DFT results

KMgCuSe2 (space group P2/c), at 6 GPa | r2SCAN meta-GGA (remark: without LO-TO splitting) | top optical phonon: 404 cm-1
hexagonal delafossite YCuO₂, at 2.5 GPa | PBE0 | calculated smallest direct gap: 4.952 eV
Zr-Hf-W compound ZrHf₂W (space group P4/mmm) | r2SCAN meta-GGA | volume: 20.6 Å³/atom
Sc-Ta-Ti-Fe compound ScTaTiFe₃ (space group I4/mmm) | PET-OMat-S (machine-learned potential) | shear modulus (Hill average): 85.19 GPa | Young's modulus (Hill average): 218.6 GPa | highest zone-centre vibration of the computed cell: 325.5 cm⁻¹ | energy of mixing from ScTi2Fe3 and ScTa2Fe3 in the P4/mmm structure: -21.83 meV/atom | Poisson's ratio (Hill average): 0.283 | longitudinal speed of sound in a polycrystal: 5.692 km/s
titanium tantalum indium carbide (Ti₃TaIn₂C₂) (space group P3m1) | HSE06 hybrid DFT | energy of formation: -0.77 eV/atom
VGaRu2 (space group P4/mmm) | MACE-MPA-0 (machine-learned potential) | volume: 13.7 Å³/atom
Y₂AsN (space group P4/mmm) | DFT-LDA (remark: without LO-TO splitting) | top optical phonon: 302 cm-1
Na3Ag3Sb2 (space group R-3m), +2% uniaxial strain along [0001] | DFT (PBEsol) | lowest optical phonon at the zone centre (negative if imaginary): 41.84 cm⁻¹
Sr-Ca-Ag-Ga compound SrCaAg₂Ga₂ (space group P3̄m1) | HSE06 hybrid DFT | lowest optical phonon at the zone centre (negative if imaginary): 64.93 cm⁻¹
Al₃BSb₄ (space group Amm2) | revTPSS | volume: 26.5 Å³/atom
bismuth gallium oxide (BiGaO₃) (space group R3c) | LAK | calculated band gap: 3.78 eV
TiNb2B6 (space group R-3m) | DFT (PBEsol) | volume: 8.9 Å³/atom